With r2SCAN+rVV10, we obtain for F-43m ZnTe(110) on I-42d CuInTe2(110) an interfacial work of separation of 0.882 J m-2, a shortest film–substrate distance of 2.56 Å and an interfacial dipole of 0.00174 eV.
Calculations on cubic ZnTe(110)/cubic TlCl(110) with r2SCAN+rVV10 yield an interfacial work of separation of 0.291 J m-2, a shortest film–substrate distance of 2.35 Å and an interfacial dipole of 0.574 eV.
Calculations on trigonal Sc2C(0001)/hexagonal Ti3AlC2(0001) with r2SCAN+rVV10 yield an interfacial work of separation of 2.92 J m-2, a shortest film–substrate distance of 3.01 Å and a Φ(film) − Φ(substrate) of -0.871 eV.
With r2SCAN+rVV10, we obtain for cubic ZnS(110)/monoclinic Ga2Se3(010) an interfacial work of separation of 1.13 J m-2, a shortest film–substrate distance of 2.30 Å and an interfacial dipole of 0.547 eV.
Calculations on Pnma Li3PO4(110) on C2/c LuNbO4(110), fit 2 with r2SCAN+rVV10 yield an interfacial work of separation of 1.31 J m-2, a shortest film–substrate distance of 1.85 Å and an interfacial dipole of 0.468 eV.
With r2SCAN+rVV10, we obtain for a V(110)/scheelite-type LiYF4(112) stack (remark: this method failed a lab check: a work of adhesion's change between two substrates) an interfacial work of separation of 0.880 J m-2, an effective work of adhesion min(W_sep, 2γ_metal) of 0.883 J m-2 and a wetting angle θ of 134 deg.
Calculations on Fm-3m NaCl(100) on Fm-3m GeTe(100) with r2SCAN+rVV10 yield an interfacial work of separation of 0.248 J m-2, a shortest film–substrate distance of 3.44 Å and an interfacial dipole of -0.204 eV.
Calculations on tetragonal SrAu2O4(100)/rhombohedral LiRhO2(0001) with r2SCAN+rVV10 yield an interfacial work of separation of 1.57 J m-2, a shortest film–substrate distance of 1.80 Å and an interfacial dipole of 3.16 eV.